Fe2Pt (space group I41/amd), (001) surface, 11.3 Å film | r²SCAN | density of states within about 0.2 eV of the Fermi level: 0.839 states/eV per atom | spin polarisation near the Fermi level: -63.38 % | largest spin moment on one atom: 3.393 μB
Ta5Mo4Pt (space group P4/mmm), (101)-oriented surface, 9.5 Å film | optB88-vdW | density of states within about 0.2 eV of the Fermi level: 0.872 states/eV per atom